Computed values

Crystal, Symmetry, Theory, Result
S3V2, C2/c, r2SCAN, m(V) 1.78 μ_B
As2CrFr2, Ibam, r2SCAN+rVV10, m(Cr) 2.66 μ_B; m(As) -0.23 μ_B